LaBi [Fm-3m]; PW91; computed band gap E_g 0.00 eV; vs lab value: band gap 0 eV (NaCl type, a metal, no gap)
antifluorite Na2O, -3% uniaxial strain along [001], other dimensions held; DFT-HSE06; computed band gap E_g 3.51 eV